{"formula": "bare (110) face of molybdenum", "case": "reaction TaCl5 → TaCl4* + Cl* at a full inhibitor layer of butanethiol (bound by BuSH → C4H9S* + ½ H2; 5.9 per nm²), less one molecule per cell,, in-plane cell area 1.54 nm²", "xc": "optB88-vdW//r2SCAN+rVV10", "remark": "not checked against measurements", "reaction energy from the separated reactants to the adsorbed products [eV]": -0.16}
{"formula": "wurtzite GaN with Ca on 8.33% of the cation sites and Ti on 8.33% of the cation sites", "case": "stress-free, one quasi-random Ga40Ca4Ti4N48 cell", "xc": "r2SCAN", "remark": "not checked against measurements", "a-axis length [Å]": 3.246, "c-axis lattice parameter [Å]": 5.216}